{"formula": "amorphous Si3N4 with 4.3 NH2 and 4.3 NH per nm²", "case": "reaction Mo(CO)6 → MoC6O6(NH2)* (in which the surface's Si-N bond parts, with what it took from the surface in brackets) at a full inhibitor layer of hexafluoroacetylacetone (enol) (bound by Hhfac + NH2* → C5HO2F6* + NH3; 1.7 per nm²), less one molecule per cell,, 1.16 nm² cell", "xc": "r²SCAN+rVV10", "remark": "one patch of a glass that a learned potential made; the slab has a lower form", "d_TS(O–Si), reacting atoms [Å]": 2.24, "d_TS(C–N), reacting atoms [Å]": 1.49, "d_TS(Si–N), reacting atoms [Å]": 1.99}